Calculated properties

At the LAK on r2SCAN geometries level, an O atom (bonded to 2 Ga and 1 Zn; 2.85 Å from the defect) at interstitial H (charge +1; as a hydroxyl; nearest metals In at 2.4 Å, Zn at 2.5 Å, Zn at 2.6 Å, In at 2.6 Å and Ga at 2.7 Å) in amorphous InGaZnO4 (remark: such values missed their lab check; a learned potential made the glass) shows a quadrupole coupling C_Q of ¹⁷O of 4.93 MHz.